DFT results

Calculations on the (Mg_{Si} + F_{i}) complex in 4H-CSi in P6_3mc (Si(h) site, total magnetization 0 μ_B (q = -1) and 1 μ_B (q = -2), metastable structure at q = -1) with DFT-HSE06 (remark: one charge is never the lowest (negative U)) yield a ΔQ (-1/-2) of 9.11 amu^½ Å and a largest atomic displacement between the -1 and -2 charge states of 1.91 Å.